First-principles data

At the r²SCAN level, the V_{Pb}^× defect (site 3 of 4) in Pb4Sn3S7 in Cm, no. 8 (simulation box of 42 atoms) shows a mean radial displacement of the defect's first coordination shell (positive outward) of 0.103 Å and a maximum host-atom displacement of 0.358 Å.

At the HSE level, the (100) surface of HfZrN2O in I4mm (4.0 Å film) shows a mean NN distance of 1.976 Å, a film thickness measured between the outermost atomic centers of 2.018 Å and a separation of the closest pair of atoms of 1.949 Å.

At the PBEsol+DMFT level, Sc2TiInO in P4/mmm, no. 123 shows a highest long-lived on-site d-electron moment in the paramagnetic (PM) phase of 0.542 μ_B and a maximum instantaneous local moment of a d shell of 1.694 μ_B.

At the WC level, the (11-20) surface plane of PbS in P63/mmc, no. 194 (8.1 Å thick) (remark: doubtful: it includes the strain energy of another functional's geometry) shows a surface energy γ of 0.35 J/m².

At the r²SCAN level, La2Al4Sn3Si in Amm2, no. 38 shows a cell volume per atom of 23.7 A^3/atom.

At the HSE level, the (010) surface of CaMg5Se6 in C2/m (17.6 Å film) shows an E_vac − E_VBM of 5.59 eV.

According to HSEsol, the (100) surface plane of Mg3Ag3Zn2 in Immm, no. 71 (5.0 Å thick) has a calculated E_gap of 0.00 eV.

According to HSE, the (001) surface of LuPO4 in I41/a (11.0 Å film) has a mean NN distance of 1.664 Å, a film thickness measured between the outermost atomic centers of 9.984 Å and a separation of the closest pair of atoms of 1.531 Å.

According to r²SCAN, the (11-20) surface plane of Ti2ZrMoC4 in R3m, no. 160 (7.8 Å thick) has an electronic density of states near the Fermi level (within about 0.2 eV) of 0.339 states/eV per atom.

According to HSE, Ta substituting for Y in delafossite YCuO2 in R-3m (1 in 7) (remark: doubtful: the moment doesn't fit the electron count, so bands are partly filled on this k-mesh) has a calculated maximum gap around the Fermi energy of 2.277 eV, a calculated energy gap between occupied and unoccupied states of 0.000 eV, a net spin magnetisation per cell of 1.25 μ_B and a maximum site-projected spin moment of 0.803 μ_B. Experimentally, undoped YCuO2 (phase not stated) has an optical gap of 3.5 eV.

At the GGA-PBEsol level, the (010) surface plane of VO2 in Cmcm, no. 63 (10.4 Å thick) shows a work function φ of 3.62 eV. Measurements on VO2 (P21/c) find a work function of 4.81 eV.

According to DFT-LDA, the As_{Se} defect in a sheet of GeSSe (5.56% As-doped) (remark: doubtful) has a work function φ of 4.30 eV.

At the r²SCAN level, Sr2HgP2 in Cmc21, no. 36 shows an E_form of -1.01 eV/atom.

According to AM05, a neutral V vacancy in SrTiVO5 in C2/c (32-atom cell) has an electronic density of states near the Fermi level (within about 0.4 eV) of 0.198 states/eV per atom, a net spin magnetisation per cell of 0.001 μ_B and a maximum site-projected spin moment of 0.000 μ_B.

At the HSE level, a neutral Pt vacancy in BaPtIn3 in P4/nmm (30-atom cell, from the pure elements) (remark: doubtful: it includes the strain energy of another functional's geometry) shows an energy of formation of 1.94 eV.

According to N12, the Nb_{Lu} defect in M'-type LuTaO4 (on 1 of 4 sublattice sites) has a net spin magnetisation per cell of 2 μ_B and a maximum site-projected spin moment of 1.188 μ_B.

According to PET-OMat-S (machine-learned potential), SrAu2SiTe3Se in P1, no. 1 has a cell volume per atom of 32.1 A^3/atom.

According to HSE, the (100) surface plane of Cd4HgSSe4 in Imm2, no. 44 (8.6 Å thick) has an E_vac − E_CBM of 4.23 eV.

At the BEEF-vdW level, a thin (010)-oriented layer of LiFePb2O6 (around 8 Å in thickness, indices relative to the ordered structure's axes, outermost Pb exchanged for Hf) shows a work function φ of 5.35 eV.

According to HSE, Zr substituting for Ta in K4Ta3NbO12 in Im-3m (1 in 6) (remark: doubtful) has a net spin magnetisation per cell of 1 μ_B.

According to WC, a thin (110)-oriented layer of IrIn2 (slab thickness of about 9 Å) has a work function φ of 4.37 eV.

According to HSE12, the Bi_{Sn} defect (next to 6 Ag and 6 Sn) in Pd4Ag5Sn3 in P3m1, no. 156 (on 1 of 12 sublattice sites) has an electronic density of states near the Fermi level (within about 0.4 eV) of 0.252 states/eV per atom.

At the r²SCAN level, the In_{Tl} defect in PdTl2F6 in Fm-3m, no. 225 (on 1 of 8 sublattice sites) shows an energy of substitution of 0.61 eV.

According to HSE, Ga substituting for Cd (next to 3 S and 1 Se) in Cd2Zn4S5Se in Pm (1 in 4) (remark: doubtful: it includes the strain energy of another functional's geometry) has an energy of substitution of 1.36 eV.